DFT results

We ran r²SCAN on an In atom (bonded to 6 O; 3.26 Å from the defect) at interstitial H (charge -1; as a hydroxyl; nearest metals Zn at 2.5 Å, In at 2.7 Å, In at 2.9 Å, In at 2.9 Å and In at 3.1 Å) in amorphous oxide of In and Zn in the atomic ratio 5:1 (remark: such values missed their lab check, which had only other elements; a learned potential made the glass; it may ionize in a larger cell; metals trap two of the electrons, and in HSE06 such forms are almost never as stable as charge +1; includes a lasting rearrangement of the glass) and found that its ¹¹⁵In quadrupolar coupling constant C_Q is -214 MHz and its quadrupole asymmetry parameter η is 0.83. When an In atom (bonded to 6 O; 3.89 Å from the defect) at an O vacancy holding two H (charge 0; as two H on metals; the missing O was bonded to 2 In and 2 Zn; nearest metals Zn at 2.1 Å, In at 2.3 Å, In at 2.5 Å, In at 3.0 Å and Zn at 3.3 Å) in amorphous oxide of In and Zn in the atomic ratio 2:1 is calculated with LAK on r2SCAN geometries (remark: such values missed their lab check, which had only other elements; a learned potential made the glass; includes a lasting rearrangement of the glass), the ¹¹⁵In quadrupolar coupling constant C_Q is -75 MHz.